When a short-circuited Ru(0001)/Hf$_{0.5}$Zr$_{0.5}$O$_2$(111)/Ru(0001) capacitor with a polar Pca2_1 film (6 cation planes thick, ordered alloy, hcp Ru strained to fit the film, abrupt single-domain model, polarization counted from cubic fluorite, polarized from bottom to top, with one added O atom in the top electrode, one per 45 Å², neutral cell) is calculated with RPBE on r2SCAN+rVV10 geometries (remark: not checked against measurements), the formation energy of the added O (relative to O2 at 0 K, uncorrected) is 0.57 eV.